Calculated properties

When a neutral Hf vacancy in AlB2-type HfB2 in P6/mmm (under +1.6% of biaxial strain in the (0001) plane, 24-atom cell, Hf-rich) is calculated with LAK, the defect formation energy is 5.30 eV.
We ran r2SCAN on a (010)-oriented β-Mn₂V₂O₇ surface (t_film = 8.5 Å) and found that its surface energy γ is 0.75 J m⁻².
When Mg₂Zn₃CdSSe₅ in P3m1, trigonal is calculated with PBEsol, the reciprocal of the direction-averaged inverse hole effective mass is 0.416 m0.
We ran HSE06 on Ga substituting for Sn in rhombohedral K2Sn2O3 in R-3m (1 in 8) and found that its largest on-site spin moment is 0.254 μ_B.
We ran LDA on RuIrNiCu in Pmm2, orthorhombic and found that its calculated band gap E_g is 0.00 eV.
We ran r2SCAN+D3(BJ) on MoTiSe₂Te₂ in P3m1, trigonal and found that its mean density of states in a window of roughly ±0.4 eV centred on E_F is 0.309 states/eV per atom.
We ran r2SCAN on the (100) surface of CoPdGe2 in Pmn21 (10.2 Å film) and found that its work function φ is 4.59 eV.
When O(N) (site 6 of 8) in ordered ZnSi₀.₇₅Ge₀.₂₅N₂ in P1, triclinic (1-in-16 replacement) is calculated with r2SCAN, the substitution energy is 0.10 eV.
We ran HSE06 on a sheet of Sb4SSe2Te3 (remark: doubtful) and found that its electron affinity χ is 4.53 eV.
We ran RPBE on a (112̄0)-oriented ordered Ga₀.₅Al₀.₅Bi surface in P3m1, trigonal (t_film = 4.5 Å) and found that its calculated band gap E_g is 1.16 eV.
When a sheet of PtSnMoSe6 in R3 (1 layer) is calculated with LDA (remark: doubtful), the electron affinity χ is 5.05 eV.
We ran PBE on the (001) surface of rock-salt NbC in Fm-3m (13.4 Å film) and found that its surface energy γ is 1.36 J m⁻². In the lab, NbC (Fm-3m) shows a mean surface energy of 2.35 J/m².
We ran PBE+D3(BJ) on an atomically thin sheet of Hf₂ZrSe₆ in P3̄1m, trigonal (number of layers: 3) and found that its nearest-neighbor distance averaged over all atoms is 2.673 angstrom, its separation of the outermost nuclei along the surface normal is 15.34 angstrom and its avg. interlayer spacing is 6.078 angstrom.
When an atomically thin sheet of ordered Hf₀.₅Zr₀.₅STe in Pm, monoclinic (thickness 1 layer) is calculated with PBE+D3(BJ), the nearest-neighbor distance averaged over all atoms is 2.652 angstrom, the separation of the outermost nuclei along the surface normal is 3.250 angstrom, the length of lattice vector a is 3.763 angstrom and the lattice parameter b is 6.512 angstrom.
When ordered Sn₀.₅Ge₀.₅SSe in Pm, monoclinic is calculated with PBEsol (remark: doubtful: the gap is so narrow that the bands may be inverted), the reciprocal of the direction-averaged inverse hole effective mass is 0.539 m0.
We ran PBE on the (0001) surface of InGaO3 in R-3 (19.1 Å film) and found that its electron affinity χ is 4.55 eV.
When a neutral S-on-Se antisite (next to 3 W) in TaWS2Se2 in P3m1 (24-atom cell) is calculated with PBE+D3(BJ), the average outward displacement of the defect's nearest neighbors is -0.025 angstrom and the maximum atomic displacement in the host lattice is 0.025 angstrom.
We ran PBE on a (001)-oriented Sn₄Ge₃ surface in C2/m, monoclinic (t_film = 18.4 Å) and found that its calculated band gap E_g is 0.00 eV.
We ran LDA on a (010)-oriented ordered Zr₀.₅Ti₀.₅Si₂ surface in Amm2, orthorhombic (t_film = 5.4 Å) and found that its nearest-neighbor distance averaged over all atoms is 2.495 angstrom, its z_max − z_min of the slab's atomic positions is 3.839 angstrom and its closest atom–atom distance is 2.373 angstrom.
We ran vdW-DF-cx on Sc₄AlInN₆ in Cmmm, orthorhombic and found that its atomic volume is 11.1 Å³ per atom.
We ran PBEsol on ordered Mg₀.₂₅Zn₀.₇₅S₀.₅Se₀.₅ in Fmm2, orthorhombic and found that its formation energy is -0.87 eV atom⁻¹.
We ran PBE on neutral V(N) (site 3 of 5) in Ga₄Al₂N₅P in P3m1, trigonal (supercell of 36 atoms) and found that its mean density of states in a window of roughly ±0.4 eV centred on E_F is 0.110 states/eV per atom.
We ran PET-MAD-S 1.6 (machine-learned potential) on a (010)-oriented TiTaSi₄ surface in P2₁/m, monoclinic (t_film = 3.6 Å) and found that its surface energy γ is 1.72 J m⁻².
We ran r2SCAN on VWSi4 in C2/m and found that its length of lattice vector a is 8.395 angstrom, its lattice parameter b is 3.176 angstrom, its unit cell dimension c is 6.319 angstrom, its ρ is 7.384 g cm⁻³, its nearest-neighbor distance averaged over all atoms is 2.560 angstrom and its cell angle beta (conventional cell) is 112.1 degrees.